Compound & Space group & Functional & Result \\
\hline
NiIn10S10 & Pbam & r²SCAN & energy above the hull (EAH) 55 meV/atom; cohesive energy of the solid 3.40 eV per atom; density ρ 5.08 g/cm³ \\
TaZn$_2$ & Fd$\bar{3}$m & r²SCAN & Re ε$_r$ at 633 nm wavelength 0.27; optical dielectric constant (imaginary part, 633 nm) 18 \\
Cu$_4$Si & Imma & r²SCAN & copper 3d occupation number per atom 9.8; occupied Cu 3d band centre relative to E$_F$ -3.49 eV; silicon 3p occupation number per atom 3.5; occupied Si 3p band centre relative to E$_F$ -4.44 eV \\
SrAg$_2$Au & Cmcm & r²SCAN & N_4d(E$_F$) of Sr in states/(eV·Sr atom) 0.38; N_4d(E$_F$) of Ag in states/(eV·Ag atom) 0.027; N_5d(E$_F$) of Au in states/(eV·Au atom) 0.048 \\